First-principles data

crystal & system & theory & remark & ΔE$_{B}$(Cl 2p3/2) relative to Mo-bonded Cl in MoOCl$_{4}$ gas [eV] & Cl 2p3/2 BE shift, initial-state part (reference: Cl bonded to Mo in gas-phase MoOCl$_{4}$) [eV] & screening contribution to the Cl 2p3/2 binding energy shift with respect to Cl bound to Mo in gaseous MoOCl$_{4}$ [eV] \\
\hline
α-cristobalite SiO$_{2}$(101) surface with 4.9 single silanol groups per nm² & Cl atom (in Cl3H2MoO2; bonded to Mo; one of 3 alike) of the adsorbed product of the step O-MoOCl3* + H2O → O-MoCl3(OH)2* (earlier: MoOCl4 binds at O-H and loses Cl as HCl), adsorbate coverage of 0.61 per nm² & r2SCAN ΔSCF on r2SCAN+rVV10 geometries & not checked against measurements; the product may have lower forms & -1.06 & -0.34 & -0.72 \\